Simulation summary

hydroxylated α-Al2O3(0001) surface with 15.3 bridging OH groups per nm², Pt atom (in a molecule with no bond to the surface; bonded to 8 C) of intact adsorbed Pt(MeCp)Me3, adsorbate coverage of 0.73 per nm² by r2SCAN+rVV10 -> shortest bond length Pt-C 2.06 Å, longest bond length Pt-C 2.35 Å, height above the adsorbate-free surface's top heavy atom 4.0 Å
clean GaN(10-10), Pt atom (in C8H13Pt; bonded to 4 C, and to N and Ga of the surface) of reacted Pt(MeCp)Me3 (split into C8H13Pt (on Ga and N) and CH3 (on Ga)), adsorbate coverage of 1.01 per nm² by r2SCAN+rVV10 (remark: other products may be lower) -> shortest bond length Pt-C 2.07 Å, longest bond length Pt-C 2.27 Å, bond length Pt-N (to the surface) 2.35 Å, bond length Pt-Ga (to the surface) 2.53 Å, height above the adsorbate-free surface's top heavy atom 1.9 Å